Calculated properties

* La2YRhO6 (Pc, No. 7): DFT (r2SCAN) magnetic moment 0.00 μ_B/atom
* Fe3MoO6 (P-1, No. 2): r2SCAN+U magnetic moment 0.20 μ_B/atom
* GaHf3N5 (I-4m2, No. 119): DFT (r2SCAN) (remark: the magnetic order is undecided) magnetic moment 0.03 μ_B/atom
* Ba2FeN2 (I4/mmm, No. 139): DFT (r2SCAN) (remark: the magnetic order is undecided) magnetic moment 0.00 μ_B/atom
* La3Cu2O7 (Cmcm, No. 63): r2SCAN+U magnetic moment 0.00 μ_B/atom
* NaAgSiF6 (P212121): DFT (r2SCAN) magnetic moment 0.00 μ_B/atom
* Mo2SiO7 (C2, No. 5): r2SCAN+rVV10 magnetic moment 0.00 μ_B/atom
* Zn3O2Se (Pca21, No. 29): r2SCAN+rVV10 magnetic moment 0.00 μ_B/atom
* ordered In0.4Ga0.6N (Pna21, No. 33): DFT (r2SCAN) magnetic moment 0.00 μ_B/atom
* alpha-strontium manganese trioxide (P63/mmc, No. 194): r2SCAN+U magnetic moment 0.00 μ_B/atom
* BaMgTiTe4 (I-4, No. 82): r2SCAN+rVV10 magnetic moment 0.00 μ_B/atom
* MoNi2Si2 (Pbca): DFT (r2SCAN) magnetic moment 0.00 μ_B/atom
* SrCaRuH6 (F-43m): DFT (r2SCAN) magnetic moment 0.00 μ_B/atom
* CaGe2Br6 (P-31m, No. 162): DFT (r2SCAN) magnetic moment 0.00 μ_B/atom
* TiNb3Se6 (P6322, No. 182): r2SCAN+rVV10 (remark: the magnetic order is undecided) magnetic moment 0.10 μ_B/atom
* Mg3Fe9O15N (R3m, No. 160): hybrid DFT (HSE06) magnetic moment 0.89 μ_B/atom